Simulation summary

| Compound | Case | Functional | Remark | Mean Bader charge before the modification (surface In bonded to 1 Cl of the added atoms) [e] | Mean Bader charge after the modification (surface In bonded to 1 Cl of the added atoms) [e] | Mean length of the intact back bonds to O before the modification (surface In bonded to 1 Cl of the added atoms) [Å] | Mean length of the intact back bonds to O after the modification (surface In bonded to 1 Cl of the added atoms) [Å] |
|---|---|---|---|---|---|---|---|
| initially bare amorphous InGaZnO4, after adsorbing 3.4 HCl per nm² | 1.16 nm² cell | r2SCAN+rVV10 | a rebuilt layer, which a real surface needn't reach; one patch of a glass that a learned potential made | 1.84 | 1.92 | 2.086 | 2.135 |